Calculated properties

cubic ordered Al0.75In0.25As (P-43m) | r2SCAN+D3(BJ)-ATM | hole mass (harmonic mean over directions): 0.254 m_e
rhombohedral C2Hf3N2Ta (R-3m), substitutional zirconium on the hafnium site (next to 6 N), site fraction 1/12 | PBE | substitution energy: 0.01 eV
GaAl2N3 (Cm), neutral N vacancy (site 5 of 6), 36-atom cell, from the pure elements | MACE-MPA-0+D3(BJ) (machine-learned potential) | formation energy: 3.84 eV
orthorhombic PdPtSi2 (Pmn21), (100) facet, 5.3 Å slab | PBEsol | work function: 4.75 eV
tetragonal Cl6Cs2PbSn (P4/mmm) | LDA+SOC (remark: doubtful: it includes the strain energy of another functional's geometry) | formation energy: -1.61 eV per atom
monoclinic ordered MnSe0.5Te0.5 (Cm), neutral selenium vacancy, 32 atoms per supercell | LDA | net spin moment of the cell: 0.000 μB | largest spin moment on one atom: 4.385 μB
rhombohedral AlInNSb (R3m), (11-20) facet, 5.8 Å slab | PET-OMAD-S (machine-learned potential) | surface energy: 0.50 J/m²
orthorhombic ordered Cs0.5K0.5PbBr3 (Amm2) | PBEsol | mean distance from K to its 8 nearest neighbours: 3.795 Å